First-principles data

crystal	symmetry	theory	real part of the dielectric function at 633 nm	ε_2 at 633 nm
Bi4CuTe7	No. 164	r²SCAN+rVV10	16	46
ZrTiCoIr	No. 216	r2SCAN	11	14
AlB	R3m	r2SCAN	-31	29
Ir2Te3	R-3c	r2SCAN	12	17